* Ni3In2PBr in R3m, +1% biaxial strain in the (0001) plane: PBEsol strain along the (0001) plane normal -0.707 %
* ZrHf in P-6m2, hexagonal, biaxially strained by -3% in the (0001) plane: PBEsol strain along the (0001) plane normal 2.448 %